First-principles data

DFT-r2SCAN gives the (100) surface plane of TiV3C (Pnma) an electron work function of 4.02 eV. DFT-r2SCAN gives Pd4Pt4Cd (I4/mmm) an atomic volume of 15.4 A^3/atom.